Computed values

PBEsol, with no atom moved gives lithium manganese(II) phosphate (LiMnPO₄) (Pnma, No. 62) (element: Li) a mean voltage for removing all the Li, by plain PBEsol of 2.78 V.